When CdPb₃SSe₂Te [Amm2] is calculated with LDA (remark: doubtful: it includes the strain energy of another functional's geometry), the ΔEf is -0.42 eV per atom. We ran rSCAN on ScZr2MgN [P4/mmm] (+1.6% biaxial strain in the (001) plane) and found that its DOS within ~0.2 eV of EF is 0.462 states/eV per atom, its elastic strain energy is 7.696 meV/atom and its average in-plane stress (tensile positive) is 4.159 GPa. When CuGa₇ [Fm-3m] is calculated with r2SCAN, the DOS within ~0.2 eV of EF is 0.300 states/eV per atom. When scheelite-type O₄SrW (+0.75% uniaxial strain parallel to [110]) is calculated with r2SCAN, the elastic strain energy is 0.256 meV/atom and the axial stress under uniaxial loading (tensile positive) is 0.748 GPa. When CaSe₃Sn₂ [Immm] is calculated with LDA, the electron effective mass is 0.15 mₑ. When Cd₃Hg₃Se₅Te [P3m1] is calculated with PET-MAD-S 1.6 (machine-learned potential), the polycrystalline shear modulus in the Voigt-Reuss-Hill approximation is 13.25 GPa, the VRH Young's modulus is 36.23 GPa, the elastic stiffness constant C11 is 64.67 GPa, the elastic stiffness constant C12 is 38.52 GPa, the elastic stiffness constant C13 is 31.55 GPa and the elastic stiffness constant C33 is 75.69 GPa. When Pt₂S₄Se₂Sn [P3m1] (+3% uniaxial strain parallel to [1-100]) is calculated with rVV10, the lowest zone-centre optic mode frequency (negative when imaginary) is 26.59 1/cm. We ran DD-RSH-CAM on gamma-InSe [R3m] ([1-100]–[0001] shear strain: +4.5%) and found that its computed direct band gap is 1.459 eV. In the lab, unstrained InSe (rhombohedral, R3m) shows a smallest direct gap of 1.35 eV. When pyrite-type CoPS is calculated with HLE16, the ne − no is 0.000. We ran HSE06 on Bi₂HfMgO₆ [R3] (remark: without LO-TO splitting) and found that its highest phonon wavenumber at q = 0 (without LO–TO splitting) is 702 1/cm. We ran HSE06 on Al₄RuY₅ [P4/mmm] and found that its computed electronic band gap is 0.00 eV. When Fe₂NVZn [P4/mmm] is calculated with PBEsol (remark: not the ground state), the magnetization M is 0.22 μB per atom. We ran vdW-DF2 on MoS₈TiV₂ [Pmm2] and found that its cell volume per atom is 20.0 Å3/atom. We ran PBEsol on Cd₃Hg₃Se₂Te₄ [Cm] and found that its lowest zone-centre optic mode frequency (negative when imaginary) is 19.68 1/cm. We ran PET-OMat-S (machine-learned potential) on ordered Sr₀.₅Ca₀.₅GeTe₀.₅S₁.₅ [Pm] and found that its cell volume per atom is 26.8 Å3/atom. We ran r²SCAN+rVV10 on NiRhZn₄ [I4/mmm] and found that its computed electronic band gap is 0.00 eV. We ran LDA on Ca2SnSe3 [P-3m1] and found that its cell volume per atom is 25.1 Å3/atom. We ran SevenNet-l3i5 (machine-learned potential) on PbGe2Si5 [R3m] (remark: without LO-TO splitting) and found that its highest phonon wavenumber at q = 0 (without LO–TO splitting) is 429 1/cm. We ran r2SCAN on Ba₂H₂S [I4/mmm] (remark: without LO-TO splitting) and found that its highest phonon wavenumber at q = 0 (without LO–TO splitting) is 900 1/cm. When F₃Pd [R-3c] ([1-100]–[11-20] shear strain: +3.6%) is calculated with r2SCAN, the average nearest-neighbor distance ⟨dNN⟩ is 2.004 angstrom, the min. Pd–1NN distance is 1.998 angstrom and the d_max from Pd to its first coordination shell is 2.016 angstrom. When Al₂HfMgO₆ [R3] is calculated with mBEEF, the cell volume per atom is 9.6 Å3/atom. We ran r²SCAN+D3(BJ) on BiS₃Sb [Pmn2₁] (remark: without LO-TO splitting) and found that its highest phonon wavenumber at q = 0 (without LO–TO splitting) is 326 1/cm. We ran PBEsol on CaCdS₄Zn₂ [Amm2] and found that its electron effective mass is 0.17 mₑ. We ran PBEsol on ordered Mg₀.₅Zn₀.₅Se₀.₂₅Te₀.₇₅ [P-4m2] and found that its ΔEf is -0.64 eV per atom.